DFT results

ZrGeMoO6 (space group P42nm, tetragonal) / r2SCAN+U / electron effective mass in the ab plane 5.0 m₀ / c-axis electron effective mass 18 m₀
Pd3Cu13 (space group Amm2) / r2SCAN / ΔH_f -0.06 eV atom⁻¹
Zn2SrGe2 (space group P4/nmm, tetragonal) / r2SCAN / Zn 3d PDOS per atom integrated over occupied states 10 / band center ε_3d − E_F of occupied Zn states -7.76 eV / Ge 4s PDOS per atom integrated over occupied states 1.7 / band center ε_4s − E_F of occupied Ge states -8.58 eV / Ge 4p PDOS per atom integrated over occupied states 3.8 / band center ε_4p − E_F of occupied Ge states -2.87 eV
Ca2Pt3Ge4 (space group Cmce) / r2SCAN / unscreened plasma frequency 3.61 eV / root-mean-square Fermi velocity 4.76 ×10⁵ m/s / figure of merit ρ_0λ 20.2 ×10⁻¹⁶ Ω m² / minimum plasma frequency 3.38 eV / Drude plasma energy (maximum over directions) 3.88 eV / resistivity–mean free path product along the best axis 17.8 ×10⁻¹⁶ Ω m²
Ga5Pd3Sc2 (space group Cmc21, orthorhombic) / r2SCAN / unscreened plasma frequency 3.89 eV / root-mean-square Fermi velocity 5.17 ×10⁵ m/s / figure of merit ρ_0λ 17.6 ×10⁻¹⁶ Ω m² / minimum plasma frequency 2.13 eV / Drude plasma energy (maximum over directions) 5.32 eV / resistivity–mean free path product along the best axis 9.73 ×10⁻¹⁶ Ω m²
Pd4Te (space group P-421c, tetragonal) / r2SCAN / ρ × λ (worst axis) 33.3 ×10⁻¹⁶ Ω m²
PdNiPbO4 (space group Imma, orthorhombic) / r2SCAN+U shifted to the HSE06 gap / refractive index at 589 nm for light polarized along a 3.83 / index of refraction along b at a wavelength of 589 nm 2.47 / real part of the refractive index for E ∥ c at 589 nm 2.89
Rh2Co3Ca2B4 (space group Fmmm, orthorhombic) / r2SCAN / σ_abs/V for a small spherical nanoparticle in water at λ = 400–700 nm 18 μm²/μm³ / σ_abs/V for a small spherical nanoparticle in water at λ = 700–1350 nm 4.6 μm²/μm³
RhCrCl6 (space group C2, monoclinic) / r2SCAN+U+rVV10 / magnetic moment on the chromium atom 2.73 Bohr magnetons
La2O2Se (space group P63/mmc, hexagonal) / r2SCAN / O quadrupolar coupling magnitude 0.765 MHz / highest nuclear quadrupole resonance frequency of oxygen 0.230 MHz / EFG V_zz (Se) 5.00 ×10²¹ V/m² / (V_xx − V_yy)/V_zz at the Se site 0.00
HgMnGa4S8 (space group P-4) / r2SCAN / ΔH_f -0.80 eV atom⁻¹
Mg4Zr3 (space group I4/mmm) / r2SCAN / second-order elastic constant C11 120 GPa / second-order elastic constant C12 19.8 GPa / second-order elastic constant C13 48.6 GPa / second-order elastic constant C33 70.2 GPa / second-order elastic constant C44 60.3 GPa / second-order elastic constant C66 16.1 GPa
AuPd4Sb (space group C2/m, monoclinic) / r2SCAN / imaginary part of the interband dielectric function at 3 eV 9.5 / imaginary part of the interband dielectric function at 5 eV 6.3
Ba2Ca2Sb2F (space group I4/mmm) / r2SCAN+rVV10 / Ca quadrupolar coupling magnitude 2.32 MHz / highest nuclear quadrupole resonance frequency of calcium 0.498 MHz / EFG V_zz (Sb) -0.29 ×10²¹ V/m² / (V_xx − V_yy)/V_zz at the Sb site 0.00 / Sb quadrupolar coupling magnitude 3.86 MHz / highest nuclear quadrupole resonance frequency of antimony 1.16 MHz
Y2O2CN2 (space group P-3m1, trigonal) / r2SCAN / N 2p PDOS per atom integrated over occupied states 4.0 / DOS-weighted average of E − E_VBM over occupied N 2p states -2.90 eV
PbBiPuO6 (space group P-31c) / r2SCAN shifted to the HSE06 gap / ordinary refractive index at 589 nm 2.91 / real part of the refractive index for E ∥ c at 589 nm 2.56
NpSr2KBr8 (space group P2/m, monoclinic) / r2SCAN+U / magnetic moment on the neptunium atom 3.78 Bohr magnetons
MgMn2P2O8F2 (space group P-1, triclinic) / r2SCAN+U shifted to the HSE06 gap / static refractive index n(0) 1.75 / optical dielectric constant 3.07 / refractive index at a wavelength of 589 nm 1.80 / birefringence Δn at long wavelengths 0.200 / birefringence (λ = 589 nm) 0.241 / Abbe number V_d 19
IrRhWNb (space group I-4m2, tetragonal) / r2SCAN / real dielectric function ε_1(633 nm) 13 / dielectric loss factor ε″ at 633 nm wavelength 35
CsLiThF6 (space group P312) / r2SCAN / ΔH_f -3.75 eV atom⁻¹
Ta6CoRu5 (space group C2/m) / r2SCAN / density of states at the Fermi level with spin-orbit coupling 0.55 per eV per atom / cohesive energy including spin-orbit coupling 7.05 eV atom⁻¹
VNb14Ti (space group P4/mmm, tetragonal) / r2SCAN / minimum Nb–Nb interatomic distance 2.83 Å / nearest-neighbour Nb–V distance 2.83 Å / nearest-neighbour Ti–Nb distance 2.86 Å
SrAgCrTe3 (space group P21/m) / r2SCAN+rVV10 / mean Cr spin magnetic moment including the spin polarization it induces 3 Bohr magnetons
Al8Rh2Si (space group C2/m, monoclinic) / r2SCAN / σ_abs/V for a small spherical nanoparticle in water at λ = 400–700 nm 7.9 μm²/μm³ / σ_abs/V for a small spherical nanoparticle in water at λ = 700–1350 nm 3.9 μm²/μm³